Computed values

1. F8Ge2Hf (C2/m): r2SCAN+rVV10 hole self-trapping energy 1.83 eV, depth of the self-trapped hole's level 4.01 eV
2. Li29MgZnO(CN2)15(NH2) (Cm): DFT (r2SCAN) hole self-trapping energy 1.04 eV, depth of the self-trapped hole's level 2.59 eV
3. F6InTlZn (Pnma): DFT (r2SCAN) hole self-trapping energy 1.17 eV, depth of the self-trapped hole's level 2.93 eV
4. Cl3Cs4I (P4/mmm): r2SCAN+rVV10 hole self-trapping energy 0.52 eV, depth of the self-trapped hole's level 1.60 eV, hole hopping barrier 0.10 eV